DFT results

Within DD-PBE0 on HSE06 geometries, the Sr_Hf-C_O complex in HZO (#7) (polar orthorhombic phase, Hf and Zr in alternate (001) planes, charge -1, spin 1/2, on the O site with 2 Hf and 1 Zr at a mean 2.11 Å, about C1 symmetry, nucleus: O with 1 C at 1.45 Å, 2 Zr at 2.27 to 2.28 Å and 2 Hf at 2.28 to 2.60 Å, 1.45 Å from the atom with the most spin) is found to have a ¹⁷O hyperfine coupling (Axx + Ayy + Azz)/3 of -8.79 MHz, a ¹⁷O dipolar hyperfine coupling T (A∥ = a_iso + 2T) of -14.0 MHz, a quadrupolar coupling constant χ of oxygen-17 of -6.93 MHz and a N↑ − N↓ in the atom's Voronoi cell of 0.087 electrons.
An In atom (bonded to 5 O; to 6 O without the defect; 2.28 Å from the defect) at an O vacancy (charge +2; the missing O was bonded to 3 In; nearest metals In at 2.0 Å, In at 2.3 Å, In at 2.4 Å, Ga at 3.1 Å and Ga at 3.4 Å) in amorphous In-Ga-Zn oxide (In:Ga:Zn = 3:2:1) was studied in HSE06 on r²SCAN geometries (remark: such values missed their lab check, which had only other elements; a learned potential made the glass), where its C_Q (e²qQ/h) of ¹¹⁵In equals -203 MHz.
The band of the O-H stretch of weakly hydrogen-bonded OH bonded to Si (the higher in wavenumber of 2 such; 2 modes per cell) at the reacting site before the step O-HfCl3* + O → O-HfOCl2* + Cl (earlier: HfCl4 binds at O-H and loses Cl as HCl) on hydroxylated α-cristobalite SiO2(101) (single silanols, 4.9 OH/nm²) (computational cell 1.6 nm² in area) was studied in r²SCAN+rVV10 (remark: such values missed their lab check in r2SCAN+rVV10; rough for a hydrogen-bonded group), where its fundamental frequency in the Morse oscillator model equals 3589 1/cm.
Within PBEsol on rescaled r²SCAN geometries, a free-standing 0.71 nm thick (111) film of Au (Fm-3m) (3 atomic layers, with 6.8 O atoms/nm² adsorbed in an ordered layer on the top face, 300 K, current along [10-1]) (remark: not checked against measurements; partly reconstructed from the ideal cut) is found to have a width-normalized ballistic conductance of 4.67 G₀/nm, a ballistic Landauer conductance per cross-sectional area G/A of 0.512 ×10¹⁵ S/m², a ballistic conductance per area normalized to the bulk value of 0.558, an electrical conductivity normalized to the bulk value for the same constant relaxation time of 0.399 and a ballistic conductance relative to the clean film along the same crystal direction of 0.513.